Computed values

Q: What does DFT (r2SCAN) give for ScVB3 (space group #63)?
A: The net magnetic moment μ is 0.00 μ_B/atom.

Q: What does hybrid DFT (HSE06) give for BaSnIr2O6 (space group #63)?
A: The atomic volume is 15.6 Å^3/atom.

Experimentally, Al2S3 (P61) has a formation enthalpy of -724 kJ/mol (single crystal, 298 K).
Task: estimate the DFT (r2SCAN) result for Al2S3 (space group #167).
Answer: heat of formation -1.21 eV per atom

Task: estimate the r2SCAN+rVV10 result for WSBr (space group #216).
Answer: electron effective mass in the lightest direction 0.82 m₀, m*_e along the heaviest axis 0.82 m₀, interband spacing to the next-higher band at the electron band edge 0.90 eV, minimum CB to CB+1 separation ΔE_min around the CBM 0.79 eV, energy of the lowest opposite-spin conduction state above the conduction band minimum 0.00 eV and lowest hole effective mass in any crystal direction 7.83 m₀